Computed values

Within rev-vdW-DF2, MgO4Pb3 in #99 (remark: doubtful) is found to have a unit-cell edge length c of 9.285 Å.